{"formula": "rhombohedral Li3In2 intermetallic", "sg": "R-3m, No. 166", "case": "r2SCAN-optimized geometry", "xc": "r²SCAN", "product ρλ of resistivity and mean free path (constant mean free path, along a) [×10⁻¹⁶ Ω m²]": 15.5, "product ρλ of resistivity and mean free path (constant mean free path, along c) [×10⁻¹⁶ Ω m²]": 21.9, "product ρλ of resistivity and mean free path (constant mean free path, from the conductivity's mean over directions) [×10⁻¹⁶ Ω m²]": 17.1}
{"formula": "pristine molybdenum (110) substrate", "case": "Ta atom (in Cl4Ta; bonded to 4 Cl, and to 4 Mo of the surface) of the adsorbed product of the step TaCl5 → TaCl4* + Cl*, coverage 0.89 × 10¹⁴ cm⁻²", "xc": "RPBE ΔSCF on r²SCAN+rVV10 geometries", "remark": "not checked against measurements; the product may have lower forms; less sure for a transition metal in a compound", "core-level Ta 4f7/2 binding-energy shift (relative to Ta bonded to 5 Cl in gaseous TaCl5, after adding the adsorbate-free surface's work function) [eV]": -5.71}
{"formula": "(2×2)-O/Ru(0001) (0.25 ML, hcp hollow)", "case": "Ru atom (bonded to 10 C) of intact adsorbed Ru(EtCp)2, coverage 0.99 × 10¹⁴ cm⁻²", "xc": "r²SCAN+rVV10", "shortest bond length Ru-C [Å]": 2.16, "longest bond length Ru-C [Å]": 2.22, "height above the adsorbate-free surface's top heavy atom [Å]": 3.1}
{"formula": "bare W(110) as against amorphous SiO2 with 4.1 × 10¹⁴ OH/cm²", "case": "initial uptake of trimethylaluminium after the inhibitor (dimethylamino)trimethylsilane (100 Pa; a layer with a one-molecule gap in each cell wherever it stays), precursor partial pressure 10 Pa", "xc": "transition-state theory on r²SCAN+rVV10 (no better than guessing on published processes)", "remark": "this method missed its lab check on sticking probabilities; first steps on ideal surfaces, not a film's selectivity; one patch of a glass that a learned potential made; the slab has a lower form; this approach missed its lab check on selectivity; uptake on SiO2 is rough; uptake on W(110) may be too high", "log10 of the uptake rate on W(110) over that on SiO2 (150 °C)": 2.6, "log10 of the uptake rate on W(110) over that on SiO2 (250 °C)": 3.3}
{"formula": "interstitial S inside the layer in free-standing monolayer 1T-ZrS2", "xc": "HSE06", "remark": "the same atoms are lower as another defect; depends on the cell's size; not checked against measurements", "formation energy when neutral (from α-S) [eV]": 3.09, "formation energy when neutral (Zr-rich) [eV]": 5.74, "formation energy when neutral (S-rich) [eV]": 3.09}
{"formula": "wurtzite-structured Al0.67Sc0.33N(0001) thin film with titanium-terminated TiB2(0001) top and bottom electrodes shorted together", "case": "TiB2 of AlB2 structure type constrained to the film's in-plane cell, ordered alloy 8 cationic layers thick with minority cations along zigzag chains, one domain, sharp interfaces", "xc": "PBEsol with a finer k-mesh on r²SCAN+rVV10 geometries", "remark": "the same calculation in r2SCAN+rVV10 missed its lab check; the electrode is strained by up to 6.8%; sensitive to spin; includes any change in the interface's bonding", "change in the electron barrier on polarization switching (pointing away from the electrode minus toward it) [eV]": -1.03}
{"formula": "near-surface N out-diffusion in Rh(111)", "case": "most weakly bound atom of a 5.3 atoms/nm² N adlayer (3 per cell), the rest remaining adsorbed, from its most stable site at a depth of 2.15–4.3 Å to its most stable subsurface site within 2.15 Å of the surface", "xc": "BEEF-vdW on rescaled rev-vdW-DF2 geometries", "remark": "not checked against measurements", "overall barrier (without zero-point energy) [eV]": 1.41}
{"formula": "aqueous oxidation of the Si-H bond of Si(OSiH3)3-H (a cluster model of silicon's native oxide) by peracetic acid with HF", "case": "nonconcerted oxidation, 3 additional explicit H₂O, 1 M preformed etchant complex", "xc": "ωB97M-V/SMD//B3LYP-D4", "remark": "this method missed its lab check; the change with temperature is unreliable", "Gibbs energy barrier at 80 °C (largest rise from the reactants or any minimum reached first) [kJ/mol]": 127.1, "log10 of the Eyring rate per bond in s⁻¹ (80 °C, 1 mol/L of preassociated etchant)": -5.9}
{"formula": "gaseous TeBr4⁻", "case": "doublet, anion of: tellurium tetrabromide", "xc": "ωB97X-D3(BJ)", "Hirshfeld charge on the Te atom [e]": 0.33, "Hirshfeld charge on each Br atom [e]": -0.33, "Hirshfeld spin population on the Te atom": 0.53, "Hirshfeld spin population on each Br atom": 0.12}
{"formula": "Heusler LuPd2In", "case": "r2SCAN-optimized geometry", "xc": "r²SCAN with spin–orbit coupling", "mean Fermi velocity [×10⁵ m/s]": 8.07}
{"formula": "fully strained (unrelaxed in-plane) epitaxial Nb layer on Pd(110)", "xc": "RPBE", "remark": "the same calculation in r2SCAN+rVV10 missed its lab check on wetting; the program warned about an electronic state; the slab's magnetism may be an artefact", "energy per atom to add monolayer 1 from the unstrained bulk metal (negative if it wets) [eV]": 0.03, "change in surface energy from the first monolayer, against the bulk metal [J/m²]": 0.05, "binding energy per atom of the first monolayer against free atoms (positive if bound) [eV]": 6.35, "energy per atom to bury the first monolayer under the substrate's top layer [eV]": -1.13}
{"formula": "diamond cubic Si", "sg": "Fd-3m", "case": "Li on Si's site", "xc": "HSE06", "zero phonon line (hole capture at charge -1) [eV]": 0.58, "relaxation energy (hole capture at charge -1) [eV]": 0.14, "mean phonon energy (hole capture at charge -1) [meV]": 43, "lower bound on the Huang Rhys factor (hole capture at charge -1)": 3.4, "classical barrier to nonradiative capture (hole capture at charge -1) [eV]": 0.33, "emission peak if radiative (hole capture at charge -1) [eV]": 0.44}
{"formula": "hydroxylated m-HfO2(-111) with 2.3 terminal and 2.3 bridging OH/nm²", "case": "etch step HBr(g) → Br (on 1 Hf) + H (on 1 O) (HBr splitting its H-Br bond, starting over Hf and O), in-plane supercell area: 1.31 nm2", "xc": "r²SCAN+rVV10", "remark": "not checked against measurements", "adsorption energy before reaction (negative if bound) [eV]": -0.62, "reaction energy (from the separated reactants to the product) [eV]": -1.74}
{"formula": "isolated slab with 8 metal-atom layers built from bulk ferroelectric Pca21 ZrO2 in the (100) orientation", "case": "P ∥ c, 2 H2O(ads) per face, 26 Å² cell", "xc": "PBEsol on r²SCAN+rVV10 geometries", "remark": "not checked against measurements", "energy relative to the bulk monoclinic (P21/c) phase and free H2O at 0 K [meV per cation]": 13.7, "energy of the crystal that it was cut from relative to the bulk monoclinic (P21/c) phase [meV per cation]": 52.3}
{"formula": "CHCHCHC/θ-CuAl2(001) (Al-terminated)", "xc": "r²SCAN+rVV10//rev-vdW-DF2", "remark": "the same calculation in rev-vdW-DF2 missed its lab check", "formation energy (against CH4(g) and H2(g)) [eV]": 5.19}
{"formula": "two-atom system of uncharged As and Sb in free space", "case": "most stable electronic state found, E = 0 for the dissociated atoms", "xc": "scalar-relativistic CCSD(T)", "remark": "not checked against measurements", "interaction energy (0.8 Å apart) [eV]": 503.7, "interaction energy (0.9 Å apart) [eV]": 306.8, "interaction energy (1 Å apart) [eV]": 189.8, "interaction energy (1.1 Å apart) [eV]": 120.2, "interaction energy (1.2 Å apart) [eV]": 77.64, "interaction energy (1.3 Å apart) [eV]": 50.48}
{"formula": "3C-SiC", "case": "point defect Ta(C), charge state +1, off-center Ta, free-carrier scattering neglected, defect concentration 1×10²⁰ cm⁻³", "xc": "r²SCAN + T-matrix and Boltzmann transport", "remark": "this method missed its lab check on dopants that give free carriers; the defect's scattering is probably a little low; may not be converged in the phonon mesh", "lattice thermal conductivity at 300 K (with only the defect's force-constant change) [W/(m K)]": 236}
{"formula": "C2H5* dissociation to CH3CH* + H* at the (111) surface of copper", "xc": "RPBE//rev-vdW-DF2", "remark": "not checked against measurements", "reaction energy (each species adsorbed separately) [eV]": 0.73}
{"formula": "gaseous InMe2(O2CH)⁺", "case": "doublet, cation of: (formato)dimethylindium", "xc": "ωB97X-D3(BJ)", "O-In-O angle [degrees]": 61}
{"formula": "saddle-point configuration for an inward H hop at the Si-terminated TaSi2(10-12) surface", "case": "between the most favorable site in the first 2.15 Å below the surface and the most favorable one 2.15–4.3 Å down, 1.0 H atoms/nm²", "xc": "rev-vdW-DF2", "largest displacement of a host atom [Å]": 0.46, "strain energy of the host lattice [eV]": 0.61}
{"formula": "In-Ga-O in the amorphous phase (In:Ga at. ratio 3:1)", "case": "In atom (bonded to 6 O; 3.98 Å from the defect) at an O vacancy (charge 0; the missing O was bonded to 3 In and 1 Ga; nearest metals Ga at 1.5 Å, In at 1.8 Å, In at 2.4 Å, In at 3.3 Å and Ga at 3.3 Å)", "xc": "LAK on r²SCAN geometries", "remark": "such values missed their lab check, which had only other elements; a learned potential made the glass", "quadrupole coupling C_Q of ¹¹⁵In [MHz]": -127}
{"formula": "gaseous Si(NHtBu)", "case": "name: (tert-butylamido)silicon", "xc": "ωB97X-D3(BJ)", "zero-point energy [eV]": 3.790}
{"formula": "reaction Ni(iPr-dad)2(g) + Si2H6(g) → NiSi2(s) + iPr-dad(g) + CH3CHCH2(g) + CH2CCH2(g) + 2 HCN(g) + 5 H2(g)", "case": "iPr-dad: 1,4-diisopropyl-1,4-diazabutadiene", "xc": "RPBE//rev-vdW-DF2", "remark": "this method missed its lab check, putting depositions too far uphill", "electronic reaction energy [eV]": 3.30, "reaction free energy with each gas at 1 bar (200 °C) [eV]": -3.24, "reaction free energy with each gas at 1 bar (300 °C) [eV]": -4.41, "reaction free energy with each gas at 1 bar (400 °C) [eV]": -5.58}
{"formula": "the aqueous conversion of [Zr(C2H5NO2)(OH)2(H2O)4]²⁺ (distorted dodecahedral, singlet, ligand bound by 2 carboxyl O, protonated at amine N) to [Zr(C2H5NO2)(OH)2(H2O)3]²⁺ (octahedral, singlet, ligand bound by 1 carboxyl O, protonated at amine N)", "case": "balanced by liquid water; ligand, in any protonation state: glycinate", "xc": "LC-ωPBE-D3(BJ)/SMD//B3LYP-D4 with no outer waters", "remark": "not checked against measurements", "standard Gibbs energy change at 25 °C [kJ/mol]": -6.4}
{"formula": "dissociation of TeOF2 into TeF2 and O in the gas phase", "xc": "CCSD(T)//ωB97X-D3(BJ)", "remark": "not checked against measurements", "bond dissociation energy at 0 K [eV]": 4.44}
{"formula": "CHCC adsorbed on Co/Si-terminated CoSi2(110)", "xc": "rev-vdW-DF2", "remark": "this method missed its lab check", "formation energy (against CH4(g) and H2(g)) [eV]": 4.37}
{"formula": "CHNH2* → NH2* + CH* on the Si-terminated (10-11) surface of hexagonal MoSi2", "xc": "harmonic transition-state theory on RPBE//rev-vdW-DF2", "log10 of the forward rate constant in s⁻¹ (200 °C)": 6.1, "log10 of the forward rate constant in s⁻¹ (300 °C)": 7.4, "log10 of the forward rate constant in s⁻¹ (400 °C)": 8.3, "log10 of the backward rate constant in s⁻¹ (300 °C, per site at unit coverages)": -2.2}
{"formula": "I atom transfer from adsorbed SiFI2 to the Si-terminated NbSi2(10-12) surface, leaving SiFI*", "xc": "rev-vdW-DF2", "remark": "not checked against measurements", "reaction energy (each species adsorbed separately) [eV]": -0.45}
{"formula": "rhombohedral YOF", "sg": "R-3m, No. 166", "case": "point defect Cu(i), chemical potentials referenced to the elemental phases", "xc": "r²SCAN with HSE06 band edges", "remark": "a lower state may be missing; not checked against measurements", "formation energy with Fermi level in mid gap [eV]": 3.11, "most stable charge with Fermi level in mid gap [e]": 1}
{"formula": "β-Si3N4", "sg": "P63/m", "case": "C on Si's site next to P on Si's site, charge +1, Cs symmetry, local vibrational mode: the 3rd highest of 5", "xc": "PBEsol at r²SCAN's lattice", "harmonic wavenumber [cm-1]": 1210}
{"formula": "cubic V", "sg": "Im-3m, No. 229", "xc": "r²SCAN + Boltzmann transport with electron-phonon scattering", "remark": "this method missed its lab check on Hall coefficients for a constant mean free path; the mean free path is too short for Boltzmann transport to be reliable", "ordinary weak-field Hall coefficient at 295 K (negative if electron-like) [×10⁻¹⁰ m³/C]": 0.666, "phonon-limited Hall mobility at 295 K [cm²/(V s)]": 2.3}
{"formula": "amorphous sp²-bonded BN", "case": "one Xe atom, at one cell's bottleneck, in a ring of 7 B and 7 N atoms, centred 1.55 Å from the nearest atom of the undisturbed glass, closest contact Xe to B 2.44 Å", "xc": "PBE0-D3(BJ) on r²SCAN+rVV10 geometries", "remark": "not checked against measurements; the glass is a bond-switching model; bonds of the glass change", "barrier to permeation (highest point of the easiest path through the glass, relative to the free gas) [eV]": 6.24, "barrier to diffusion (highest point of the easiest path through the glass, relative to the lowest site) [eV]": 6.38}